Calculated properties

At the transition-state theory on ωB97M-V//r2SCAN+rVV10 level, the reaction O-H* + MoCp2H2 → O-MoH(C5H5)2* + H2 (MoCp2H2 = bis(cyclopentadienyl)dihydridomolybdenum) at a full inhibitor layer of bis(dimethylamino)dimethylsilane (bound by SiMe2(NMe2)2 + H* → SiC4H12N* + C2H7N; 2.1 per nm²), less one molecule per cell, on amorphous SiO2 with 4.1 OH/nm² (cell footprint 1.45 nm², gas pressure set to 10 Pa) (remark: not checked against measurements; a spectator ligand has slipped on or left its metal; includes a rearrangement of the surface; one patch of a glass that a learned potential made; the reference layer relaxed to a lower form; the slab has a lower form; with estimated vibrations) shows a log10 of the site-normalized net reaction rate in s⁻¹ at 150 °C, with competing channels neglected of -23.5, a log10 of the site-normalized net reaction rate in s⁻¹ at 250 °C, with competing channels neglected of -19.1 and a log10 of the site-normalized net reaction rate in s⁻¹ at 350 °C, with competing channels neglected of -16.1.

At the optB88-vdW//rev-vdW-DF2 level, CH2CHCHCCHCH* → CHCHCCHCH* + CH2* on Cu(111) (remark: not checked against measurements) shows a ΔE of reaction with adsorbates at infinite separation of 1.45 eV.

At the rev-vdW-DF2 level, the reaction Mo((CH3)3CN)2(HN(CH3)2)(N(CH3)2)N* → Mo((CH3)3CN)2(N(CH3)2)N* + HN(CH3)2* on Mo/N-terminated β-Mo2N(001) (remark: this method puts whole depositions too far uphill; the program warned about an electronic state) shows a ΔE of reaction with adsorbates at infinite separation of -1.49 eV.

At the r²SCAN level, a free-standing 0.76 nm diameter [110] nanowire of Al (Fm-3m) (8 atoms per repeat, 300 K, current along the wire) (remark: not checked against measurements; another spin state competes) shows a ballistic conductance of 11.6 G₀, a Sharvin conductance per unit area of 1.99 ×10¹⁵ S/m², a ballistic conductance per unit area normalised by its bulk value of 1.45 and a fraction of bulk conductivity at the same constant scattering time of 1.01.

According to GGA-PBEsol, Se on O's site in MgO (Fm-3m) (neutral) has a Se self-force constant (same in all directions) of 22.2 eV/Å².

At the r2SCAN+rVV10 level, the reaction B(CH3)3(g) → B(CH3)2* + CH3* (dissociative adsorption) at the two atoms of one dimer (bare Ge and bare Ge) on H/Ge(001)-(2×1), H-covered everywhere but the reaction site (2.56 nm² surface cell) shows a d(B–Ge) at the TS (bond formed) of 2.36 angstrom, a d(C–Ge) at the TS (bond formed) of 2.19 angstrom, a TS bond length of the B–C bond that is cleaved of 1.91 angstrom and a lower bound on the TS imaginary frequency of 243 cm^-1.

At the LAK on r2SCAN geometries level, an O atom (bonded to 1 In, 2 Ga and 1 Zn; 2.55 Å from the defect) at an O vacancy holding two H (charge 0; as two H on metals; the missing O was bonded to 3 In; nearest metals In at 2.1 Å, In at 2.1 Å, In at 2.1 Å, Ga at 3.2 Å and Zn at 3.7 Å) in amorphous phase of In-Ga-Zn-O with 1:2:1 cation stoichiometry (remark: such values missed their lab check; a learned potential made the glass; the sign means little, as η is near 1) shows a C_Q(¹⁷O) of -2.75 MHz.

At the PBEsol ΔSCF on r2SCAN geometries level, Li on Zn's site next to a vacancy of O in InGaZnO4 (P2/m) (Ga and Zn ordered in rows, charge -1, on the O site with 1 Zn at 1.98 Å and 3 In at 2.15 to 2.17 Å, atom: Li with 4 O at 1.92 to 2.05 Å, part of the defect) (remark: such values missed their lab check, which had only other elements) shows a Li 1s core-level shift with respect to Li_Zn in the -1 charge state of 0.27 eV.

At the HSE06-D3(BJ)//r2SCAN+rVV10 level, the etch step (*Si)2(*SiH)GeF + HF(g) → (*Si)(*SiH)GeF2 + *SiH (HF breaking the Ge-Si back bond) on Si0.5Ge0.5(100)-(2×1), with one H on each dimer atom (initial first coordination shell of one Ge: F at 1.76 Å and Si at 2.40, 2.41, 2.45 Å, in-plane cell area 1.22 nm²) (remark: r2SCAN+rVV10 missed its lab check on barriers; one random arrangement of the alloy) shows an Ea from the adsorbed state of 1.98 eV, an apparent activation barrier relative to the separated reactants of 1.49 eV and a backward reaction barrier of 1.41 eV.

According to scalar-relativistic r2SCAN, a neutral Y atom interacting with a neutral Ir atom in vacuum (lowest electronic state found, unrestricted calculation) has a S² expectation value at an internuclear distance of 1.4 Å of 0.00, a S² expectation value at an internuclear distance of 1.5 Å of 0.00, a S² expectation value at an internuclear distance of 1.6 Å of 0.00, a S² expectation value at an internuclear distance of 1.8 Å of 0.00 and a S² expectation value at an internuclear distance of 2 Å of 0.00.

According to ωB97M-V//PBE0-D3(BJ), the gas-phase reaction Al(C2H5)Br2 → Al(CH2)Br2 + CH3 (remark: not checked against measurements) has a molar reaction enthalpy at 298 K of 351.6 kJ mol⁻¹.

According to GGA-PBEsol, W_Si in CoSi (#198) (remark: not checked against measurements) has a relative formation energy of W (most stable site = 0) under extreme Co-rich conditions, at which a native defect forms at no energy cost of 0.00 eV, a relative formation energy of W (most stable site = 0) under extreme Si-rich conditions, at which a native defect forms at no energy cost of 1.60 eV and a formation energy relative to the most stable W site, at the midpoint of the chemical potential range of 0.00 eV.

According to HSE06 ΔSCF, a Si atom (bonded to 1 O at 1.68 Å and 3 Si at 2.33 to 2.40 Å; 2.0 Å into the Si from the interface) in a stack of SiO2 on Si(001) under 1.5% biaxial tension (remark: atoms' shifts narrowly missed their lab check; one small model of the interface; the frozen core made Si's shifts 12% too large in test molecules) has a Si 2p core-level shift with respect to the mean binding energy in the silicon interior of 0.73 eV.

According to RPBE//rev-vdW-DF2, the reaction W((CH3)3CN)(N(CH3)2)2* → W((CH3)3CN)(N(CH3)2)* + N(CH3)2* on Si-terminated tetragonal WSi2(112) (remark: the barrier may be too low, as DFT didn't follow the whole path) has an activation energy from the adsorbed reactant of 0.06 eV.

According to B2GP-PLYP-D3(BJ)//ωB97X-D3(BJ), gaseous MnBr(CO) (name: bromo(carbonyl)manganese) (remark: not checked against measurements; spin-contaminated) has an ionization energy without geometry relaxation of 7.30 eV, an adiabatic IP of 6.79 eV and an E(neutral) − E(anion) with both at the neutral equilibrium geometry of 1.05 eV.

According to harmonic transition-state theory on rev-vdW-DF2, the reaction NH* → H* + N* on N-terminated ε-TaN(10-11) (remark: this method missed its lab check on barriers) has a log10(kf/s⁻¹) at 200 °C of -2.6, a log10(kf/s⁻¹) at 300 °C of 0.1, a log10(kf/s⁻¹) at 400 °C of 2.0 and a log10 of the backward rate constant in site⁻¹ s⁻¹ at 300 °C and unit coverages of -0.9.

According to HSE, Si_Mo in 3R-MoS2 (atoms exchanged with reservoirs of the pure elements) (remark: a hybrid suits this metal reservoir poorly; not checked against measurements) has a formation energy with the Fermi level at midgap of 3.86 eV, a most stable charge state with the Fermi level at midgap of -2 e, a defect formation energy ΔHD,q (q = 0, EF = EV) of 4.39 eV, a defect formation energy ΔHD,q (q = -1, EF = EV) of 4.60 eV and a defect formation energy ΔHD,q (q = -2, EF = EV) of 5.20 eV.

At the PBEsol on rescaled r2SCAN geometries level, a freestanding 1.27-nm-diameter nanowire oriented along the [111] direction of NiAl (#221) (Al27Ni27 per period, 54 atoms in total) (remark: not checked against measurements) shows an energy per atom relative to the bulk crystal at 0 K of 0.475 eV atom⁻¹ and a surface excess energy based on nominal area at 0 K of 2.07 J/m^2.

According to HSE06 (partly with r2SCAN force constants) + T-matrix and Boltzmann transport, As_Hf in baddeleyite-type HfO2 (direction-averaged, q = -1, n_def = 1e20 cm⁻³, carrier-phonon scattering not included) (remark: the same calculation in r2SCAN missed its lab check on dopants that give free carriers; the host's anharmonic force constants fit less well than usual) has a κ_lat at 300 K with the defects modeled as pure mass disorder of 12.5 W m⁻¹ K⁻¹.

At the transition-state theory on PBE0-D3(BJ) level, the gas-phase reaction SiPh(OMe)3 + H2O → Si(OH)(OMe)3 + C6H6 (remark: not checked against measurements; the barrier from the reactants' complex may be much higher) shows a log10 k_eff (s⁻¹) per molecule at 100 Pa co-reactant pressure and 200 °C of -14.4, a log10 k_eff (s⁻¹) per molecule at 100 Pa co-reactant pressure and 300 °C of -11.6 and a log10 k_eff (s⁻¹) per molecule at 100 Pa co-reactant pressure and 400 °C of -9.6.

At the ωB97M-V//ωB97X-D3(BJ) level, the gas-phase dissociation RuBr3⁺ → RuBr2 + Br⁺ (remark: not checked against measurements; a ground state's spin is unsure) shows a dissociation energy (T = 0 K) of 4.18 eV.

According to B2GP-PLYP-D3(BJ)//ωB97X-D3(BJ), gaseous Cu(PF3) (name: (trifluorophosphine)copper) (remark: not checked against measurements) has an ionization energy without geometry relaxation of 6.60 eV, an adiabatic IP of 6.43 eV, an E(neutral) − E(anion) with both at the neutral equilibrium geometry of 0.43 eV, an electron affinity E(optimized neutral) − E(optimized anion) of 1.30 eV and an E(neutral) − E(anion) at the anion's equilibrium geometry of 1.70 eV.

According to rev-vdW-DF2 on r2SCAN+rVV10 geometries, the reaction Si-O + NH3 → Si-NH2 + H-O of one molecule with one Si-O bond in borophosphosilicate glass with a 3:2:14 molar ratio of boron to phosphorus to silicon (model composition Si28B6P4O75) (for one representative 1.64 Å Si–O bond, attacked Si coordinated by 4 O, leaving O by 2 Si, Si–O–Si angle 128°) (remark: barely checked against measurements; the glass is a bond-switching model; probably about 0.2 eV too low, to judge by coupled cluster on molecules) has an ETS (vs. free gas + empty glass) of 1.59 eV.

At the r2SCAN with semicore states level, an O atom (bonded to 1 Ga and 3 Zn at 1.86 to 2.10 Å) in amorphous In-Ga-Zn oxide (In:Ga:Zn = 1:1:4) (defect-free, quenched sample 2) (remark: such values missed their lab check; a learned potential made the glass; the sign means little, as η is near 1) shows a C_Q(¹⁷O) of -2.77 MHz.

At the r2SCAN+rVV10 level, a freestanding (100)-oriented antipolar Pbca Hf0.5Zr0.5O2 thin film with a thickness of 6 cation layers (Miller indices referred to a 10.0 × 5.2 × 5.1 Å cell, alternating Hf and Zr planes, 3 H2O adsorbed per 27 Å² cell on each surface) (remark: not checked against measurements) shows a total energy referenced to the bulk monoclinic (P21/c) crystal and isolated H2O molecules at T = 0 K of -117.0 meV per cation and a polymorph energy of the bulk from which the slab was cut, measured from the monoclinic (P21/c) bulk of 21.6 meV per cation.

At the LAK level, aluminum on zirconium's site in a stack of monoclinic ZrO2(010) sandwiched between TiN(001) electrodes with 5.5 more oxygen atoms per nm² (interface #1, 3.4 Å from the electrode's outermost atomic layer, in the monoclinic phase of ZrO2, CN = 7 (O), 9.2×10¹³/cm²) (remark: one site in one model; the defect moves or rebonds away from this site) shows a number of electrons transferred from the defect to the electrode (Bader) of -0.38 and an aluminum Bader charge of 2.59 e.

At the PBEsol ΔSCF on HSE06 geometries level, an N atom (bonded to 3 Si at 1.65 to 1.76 Å; 3.0 Å from the defect's centre; 5.5 Å into the amorphous Si3N4 from the interface at the metal face (0001) of Al0.25Ga0.75N) at an N vacancy (charge +1; 3.4 Å into the amorphous Si3N4 from the interface at the metal face (0001) of Al0.25Ga0.75N) in a stack of Si3N4 on polar-face Al0.25Ga0.75N (remark: atoms' shifts narrowly missed their lab check; one small model of the interface) shows a XPS binding-energy shift of N 1s from the same atom's defect-free value of 0.06 eV, a N 1s binding-energy shift excluding final-state screening, vs. the same atom with no defect of 0.15 eV and a N 1s ΔBE, final-state part (with defect minus without, same atom) of -0.09 eV.

At the PBEsol ΔSCF on r2SCAN+rVV10 geometries level, bare InP(110) (remark: its calibration, in a metal, may not carry over) shows an indium 3d5/2 ionisation energy (interior line, approx. 4 Å below the surface, relative to vacuum, calibrated against a single measured line) of 449.12 eV.

At the r²SCAN level, Sb_Ru at the (0001) I2 stacking fault in Ru (#194) shows a Bader charge of Sb at the site nearest the fault plane of 0.33 e, a shortest interatomic distance from Sb at the site adjacent to the fault plane (closest site) of 2.752 angstrom, a net atomic charge of Sb from Bader analysis, far from the fault of 0.42 e, a nearest-neighbor distance of Sb far from the fault of 2.711 angstrom and a relaxation volume at a bulk-like site far from the fault plane of 6.0 Å³.

At the harmonic transition-state theory on r2SCAN+rVV10//rev-vdW-DF2 level, CH4* → CH3* + H* on Ir(111) precovered with 5.8 CH3C/nm² (surface cell area 1.03 nm²) (remark: the same calculation in rev-vdW-DF2 missed its lab check on clean surfaces' barriers) shows a log10(kf/s⁻¹) at 200 °C of 3.0, a log10(kf/s⁻¹) at 300 °C of 4.4, a log10(kf/s⁻¹) at 400 °C of 5.4, a log10 of the backward rate constant in site⁻¹ s⁻¹ at 300 °C and unit coverages of 6.0 and a base-10 logarithm of the reaction probability per incident gas molecule at 300 °C, if not blocked by the layer of -6.4.

At the LDA level, tetragonal (P42/nmc) Hf0.5Zr0.5O2 (clamped to the polar phase's (001) plane at 0% biaxial strain, in its own lowest orientation, one quasi-random Hf16Zr16O64 cell) (remark: the same calculation in r2SCAN+rVV10 missed its lab check) shows an energy above the polar Pca2_1 film of 49.5 meV per formula unit.

According to ωB97M-V/SMD//B3LYP-D4, the aqueous oxidation of the Si-Si bond of SiF2-Si on an edge of a ten-atom cage cut from silicon and capped with H, as on a (100) face (a cluster model of silicon) by peracetic acid (3 additional explicit water molecules, 1 M etchant, stepwise oxidation) (remark: this method missed its lab check) has a ΔG‡(25 °C, largest rise from reactants or any earlier minimum) of 50.5 kJ mol⁻¹, a log10 of the pseudo-first-order Eyring rate constant per bond in s⁻¹ at 25 °C and 1 mol/L etchant of 4.0 and a decimal logarithm of the second-order Eyring rate coefficient per bond in dm³ mol⁻¹ s⁻¹ at 25 °C and infinite dilution of 4.0.